An Ag-on-In substitution in GaInO$_{4}$Zn [R3m] was studied in DD-RSH-CAM, where its emission linewidth at room temperature for hole capture by the -1 charge state equals 0.57 eV.
Within HSE06 ΔSCF on r2SCAN+rVV10 geometries, a C atom (bonded to 3 C and La; one of 3 alike) of intact adsorbed La(iPrCp)3 on (101) surface of α-cristobalite SiO$_{2}$ with a single-silanol density of 4.9 nm⁻² (coverage 0.61 per nm²) (remark: its lab check passed, but had no case like this; less sure, as electrons probably drifted into a level that the hole pulls down) is found to have a C 1s binding energy (referenced to the vacuum level of the adsorbate-free surface, calibrated to one measured line) of 289.03 eV.
Within r2SCAN+rVV10, a free-standing (111) film of 5 cation layers cut from polar orthorhombic (Pca21) Hf0.5Zr0.5O2 (polar axis c, Hf and Zr in alternate planes, 1×2 cell, with 1 × (O²⁻ added on the positive face and O²⁻ taken off on the negative face) per 91 Å² cell) (remark: not checked against measurements; the k-mesh can miss a band edge) is found to have an electron affinity from the bulk CBM at the positive polar surface of 2.78 eV and an electron affinity E$_{vac}$ − E$_{C}$ (bulk E$_{C}$, surface with negative bound polarization charge) of 2.52 eV.
Hf$_{0.5}$Zr$_{0.5}$O$_{2}$ (polar orthorhombic, No. 29) doped with Y and Ta on 12.5% and 12.5% of the cation sites respectively (stress-free, one quasi-random Hf12Zr12Y4Ta4O64 cell) was studied in DFT (LDA) (remark: not checked against measurements), where its cell length a equals 5.206 Å, its b-axis lattice constant equals 5.014 Å and its cell length c equals 5.034 Å.
A suspended (100)-oriented film, 0.61 nm in thickness, of Al$_{3}$Sc [Pm$\bar{3}$m] (3 atomic layers, both faces Al-terminated, with 6 H atoms/nm² adsorbed in an ordered layer on the top face) was studied in PBEsol on rescaled r2SCAN geometries (remark: this method missed its lab check on elements' work functions), where its average work function of the top and bottom surfaces equals 4.22 eV.
Within r2SCAN+rVV10, Rh cluster with 6 atoms on Ru(0001) (unreacted with the surface) (remark: this method missed its lab check; the program warned about an electronic state) is found to have an energy of the heaped or upright form less the flat-lying form of 1.71 eV.
Hf(NEtMe)4 adsorbed on hydroxylated hexagonal La2O3(0001), with 10.0 OH per nm² (coverage 0.83 per nm², intact) was studied in r2SCAN+rVV10 (remark: not checked against measurements; one of several forms of this termination; the surface is metastable, as it has a lower form; a bond of the surface opens), where its E$_{slab}$+ads − E$_{slab}$ − E$_{ads}$,free equals -1.86 eV.
the product complex of the gas-phase reaction Zr(N(CH3)2)4 + HOSiH2OSiH2OH → Zr(OSiH2OSiH2OH)(N(CH3)2)3 + HN(CH3)2 (singlet; path: proton relay through the neighboring OH; second reactant: a molecular model of a pair of neighbouring silanols; surface modeled: silica) was studied in ωB97X-D3(BJ), where its H-N bond distance (bond that forms during the reaction) equals 1.01 Å, its Mayer bond order (MBO) of the H–N bond created during the reaction equals 0.93, its H-O bond distance (bond that forms during the reaction) equals 0.97 Å and its Mayer bond order (MBO) of the H–O bond created during the reaction equals 0.85.